{"formula": "ZnNiB", "sg": "Pmn21", "xc": "SevenNet-l3i5 (machine-learned potential)", "modulus of rigidity (Hill average) [GPa]": 50.63, "VRH Young's modulus [GPa]": 139.1, "Poisson's ratio (Hill)": 0.374, "polycrystalline P-wave velocity [km/s]": 6.062, "vt (polycrystal) [km/s]": 2.719, "Debye temperature from elastic constants [K]": 411.8}
{"formula": "CoZrH3", "sg": "Cmcm", "case": "ferromagnetically ordered", "xc": "r2SCAN", "remark": "doubtful", "volume [Å³/atom]": 8}